DFT results

r²SCAN-L run on Sc4AgZnGa2 in R-3m finished: average DOS within approximately ±0.4 eV of the Fermi level = 0.717 states/eV per atom
PBEsol run on LaInO3 in P63/mmc, (11-20) surface plane, 7.6 Å film finished: ionization potential = 5.23 eV
PBEsol run on ordered Ag3Ta0.5Nb0.5Te4 in P-4m2, point defect Ni_Ag (site 1 of 3), 1 in 12 finished: calculated largest eigenvalue gap in the neighborhood of the Fermi level = 0.936 eV, calculated energy gap between occupied and unoccupied states = 0.000 eV
r2SCAN run on FrLi2As in Pmmn finished: enthalpy of formation = -0.69 eV/atom
PBEsol run on Pd8In, film, in (110) orientation,, about 12 Å thick ({100} on the underlying cubic axes), with Cu for the outermost Pd finished: average DOS within approximately ±0.2 eV of the Fermi level = 0.588 states/eV per atom
HSE06 run on Zr3Rh2PdAl3 in P31m, point defect Mn_Rh, 1 in 6 finished: average DOS within approximately ±0.4 eV of the Fermi level = 0.385 states/eV per atom
BLYP run on Ru2O5 in C2/c, point defect Cl_O (site 3 of 3), 1 in 20 (remark: doubtful: it includes the strain energy of another functional's geometry) finished: energy of substitution = 2.43 eV
r2SCAN run on HfZr4Nb2N7 in Cm, neutral point defect V_Zr (site 4 of 4), 42-atom cell, from the pure elements finished: energy of formation = 2.47 eV